First-principles data

Within rev-vdW-DF2, an ordered monolayer of the carboxylic acid C7H6O2 (R-COOH → RCOO* + H*, R = phenyl, H* on a surface anion) on clean AlN(10$\bar{1}$0) surface (coverage 3.24 molecules nm⁻², 1 per surface cell) (remark: not checked against measurements) is found to have a monolayer formation energy per molecule from the uncoated substrate and the vapor (negative values favorable) of -4.83 eV and a SAM formation energy per area vs the unfunctionalized surface and gas-phase precursor (favorable when negative) of -15.6 eV/nm².
Within optB88-vdW on rev-vdW-DF2 geometries, an ordered monolayer of the thiol C12H26S (R-SH → RS* + ½ H2, R = dodecyl) on bare Al(111) (4.84 molecules per nm², 1 per cell) (remark: not checked against measurements; a thicker slab binds a little more weakly) is found to have a monolayer formation energy per molecule from the uncoated substrate and the vapor (negative values favorable) of -2.53 eV.